First-principles data

| Compound | Symmetry | Method | Mean electron effective mass [electron masses] |
|---|---|---|---|
| PbZn<sub>4</sub>S<sub>3</sub>Se<sub>2</sub> | No. 12 | r²SCAN | 0.19 |
| Au<sub>2</sub>CdI<sub>4</sub> | No. 121 | r²SCAN | 0.19 |